Simulation summary

With r²SCAN+rVV10, we obtain for Zr2PI2 (R-3m) a mass per unit volume of 5.80 g/cm^3, a cohesive energy of 5.03 eV per atom and a density of states at the Fermi level of 0.24 per eV per atom.